MACE-MPA-0 (machine-learned potential) gives the (11-20) surface of Pd3Ge4 [R-3m] (7.9 Å film) a surface energy of 0.8 J/m².
r2SCAN+SOC gives Pb on the Ti site (Pb_Ti) in hexagonal Ti₂AlN [P6₃/mmc] (1 in 16) a density of states within about 0.4 eV of the Fermi level of 0.420 states/eV per atom.
r2SCAN+rVV10 predicts that a neutral I-on-Te antisite in K2TeBr4I2 [C2/m] (36-atom cell, from the pure elements) has a defect formation energy of 2.4 eV.
r²SCAN predicts that neutral Ge on the Si site (Ge_Si) (next to 4 Sn) in monoclinic ordered Sn₀.₅Ge₀.₁Si₀.₄ [Cm] (30-atom cell) has a theoretical widest gap near the Fermi level of 0.513 eV and a theoretical gap between filled and empty levels of 0.513 eV.
HISS gives the tetragonal Sr₂Sc₂Bi₂S(100) surface [I4/mmm] (12.2 Å film) (remark: doubtful: it includes the strain energy of another functional's geometry) a surface energy of 0.6 J/m².
PBEsol gives triclinic Hf₂Zr₂C₃ [P1̄] (remark: doubtful: it relaxed to a cell whose proportions differ from the given one's by over 8%; without LO-TO splitting) a top optical phonon of 637 cm⁻¹.
r²SCAN gives Te substituting for Se (site 1 of 3) in La6BiSe5 [C2/m] (1 in 15) a density of states within about 0.4 eV of the Fermi level of 0.576 states/eV per atom.
optB88-vdW gives the orthorhombic Ta₂Nb₃Ru(010) surface [Cmmm] (20.4 Å film) a density of states within about 0.2 eV of the Fermi level of 0.800 states/eV per atom.
PBEsol predicts that Zn on the Fe site (Zn_Fe) in tetragonal FePt₃ [P4/mmm] (1 in 8) has a substitution energy of -0.7 eV.
HSE06 gives the hexagonal VGaO₃(101̄0) surface [P6₃/mmc] (5.5 Å film) a net moment of 0.4 μB per atom.
HSE06 predicts that fluorite-type AuIn₂ has a theoretical band gap of 0.0 eV. In the lab, AuIn2 (Fm-3m) shows a band gap of 0 eV (a metal, no gap).
LDA predicts that antiperovskite Ti₃AlC has a density of states within about 0.4 eV of the Fermi level of 0.689 states/eV per atom.
r²SCAN predicts that a neutral Pt interstitial in HfPtSi [P21/m] (36-atom cell) has a largest shift of a host atom of 1.156 Å.
HSE06 gives the (100) surface of ZrTiCu [P4/nmm] (4.6 Å film) a density of states within about 0.2 eV of the Fermi level of 0.926 states/eV per atom.
HSE06 gives the neutral Cs vacancy (V_Cs) in orthorhombic Cs₂PdH₂ [Pnnm] (30-atom cell) a theoretical widest gap near the Fermi level of 2.566 eV and a theoretical gap between filled and empty levels of 0.000 eV.
PET-OMAD-S (machine-learned potential) gives Ge substituting for Sn in D019 Ti3Sn [P63/mmc] (1 in 6) a substitution energy of -0.3 eV.
HSE06 gives Li substituting for Zn (5-fold site) in Ca2Pt4Zn3Sn [P-4m2] (1 in 12) (remark: doubtful: it includes the strain energy of another functional's geometry) a substitution energy of 0.4 eV.
rSCAN gives the neutral Ru vacancy (V_Ru) in rhombohedral Li₄RuH₆ [R3̄c] (44-atom cell) a theoretical widest gap near the Fermi level of 2.825 eV and a theoretical gap between filled and empty levels of 0.000 eV.
HSE06 gives the monoclinic iron(II) fluoride(110) surface [C2/m] (3.7 Å film) (remark: not the ground state) a net moment of 1.3 μB per atom.
HSE06 gives the trigonal NbMoN(112̄0) surface [P3m1] (7.7 Å film) (remark: doubtful: it includes the strain energy of another functional's geometry) a surface energy of 2.3 J/m².
r2SCAN+D3(BJ) predicts that the neutral Mg vacancy (V_Mg) in rhombohedral MgCdZn₂Te₄ [R3m] (32-atom cell, from the pure elements) (remark: doubtful: it includes the strain energy of another functional's geometry) has a defect formation energy of 4.0 eV.
PBEsol predicts that Bi on the Mg site (Bi_Mg) in layered hexagonal MgMoN₂ (1 in 8) has a substitution energy of 7.7 eV.
LAK gives Sr on the Ca site (Sr_Ca) in perovskite rubidium calcium hydride (1 in 8) (remark: doubtful: it includes the strain energy of another functional's geometry) a substitution energy of 0.4 eV.
HSE12s gives orthorhombic TiCoAl [Cmcm] a theoretical band gap of 0.0 eV.